First-principles data

the (10-1) Li2NbOF5 surface (space group Cm) (against: InP) was studied in band alignment (HSE06, as a correction to r2SCAN+rVV10), where its barrier height for electron injection from InP (HSE06) equals -0.09 eV, its hole barrier height Φ_h from InP (HSE06) equals 4.77 eV and its minimum band offset relative to InP (HSE06) equals -0.09 eV. Within band alignment (HSE06, as a correction to r2SCAN), the (010) surface of BaNd2NiO5 (space group Immm) (remark: about 0.9 eV more on a face of like energy; 4f levels left out) is found to have a barrier height for electron injection from InP (HSE06) of 1.75 eV. the (1-10) Hf3SnO8 surface (space group P1) (against: InP) was studied in band alignment (HSE06, as a correction to r2SCAN) (remark: from the mean of two faces 0.4 eV apart; a learned potential puts a cut that couldn't be used 0.28 J/m² lower), where its barrier height for electron injection from InP (HSE06) equals 2.41 eV, its hole barrier height Φ_h from InP (HSE06) equals 1.58 eV and its limiting energy barrier from InP at the lowest-energy facet with the HSE06 hybrid functional equals 1.58 eV. the (110) Sr2CuTeO6 surface (space group I4/m) (against: InP) was studied in band alignment (HSE06, as a correction to r2SCAN+rVV10) (remark: about 1.0 eV less on a face of like energy), where its barrier height for electron injection from InP (HSE06) equals 2.07 eV. Within band alignment (HSE06, as a correction to r2SCAN), the (110) distorted infinite-layer CaFeO2 surface (remark: about 2.1 eV more on a face of like energy) is found to have a barrier height for electron injection from InP (HSE06) of 0.79 eV. the (21-34) La3YO6 surface (space group R-3) was studied in band alignment (HSE06, as a correction to r2SCAN), where its barrier height for electron injection from InP (HSE06) equals 4.22 eV, its hole barrier height Φ_h from InP (HSE06) equals -0.19 eV and its limiting energy barrier from InP at the lowest-energy facet with the HSE06 hybrid functional equals -0.19 eV. the (100) perovskite BaSnO3 surface was studied in band alignment (HSE06, as a correction to r2SCAN) (remark: from the mean of two faces 2.0 eV apart), where its barrier height for electron injection from InP (HSE06) equals 1.06 eV, its hole barrier height Φ_h from InP (HSE06) equals 0.09 eV and its limiting energy barrier from InP at the lowest-energy facet with the HSE06 hybrid functional equals 0.09 eV. The (100) surface of CsGdHgTe3 (space group Cmcm) (atoms: as cut, against: InP) was studied in band alignment (HSE06, as a correction to r2SCAN+rVV10) (remark: a learned potential puts a cut that couldn't be used 0.06 J/m² lower), where its barrier height for electron injection from InP (HSE06) equals 1.31 eV, its hole barrier height Φ_h from InP (HSE06) equals -1.00 eV and its minimum band offset relative to InP (HSE06) equals -1.00 eV. Within band alignment (HSE06, as a correction to r2SCAN), the (110) Dy3CoO6 surface (space group Cmc21) (remark: 4f levels left out) is found to have a barrier height for electron injection from InP (HSE06) of 1.52 eV, a hole barrier height Φ_h from InP (HSE06) of 0.39 eV and a limiting energy barrier from InP at the lowest-energy facet with the HSE06 hybrid functional of 0.39 eV.